1. In6As5N (space group P31m), -1% biaxial strain in the (10-10) plane: GGA-PBEsol energy difference ΔE with respect to the unstrained lattice 1.699 meV/atom, mean in-plane normal stress in the tension-positive convention -1.102 GPa
2. PbGe2SSeTe (space group I4mm, #107): PET-MAD-S 1.6 (machine-learned potential) lowest ω_opt(Γ) (< 0 if imaginary) -135.0 1/cm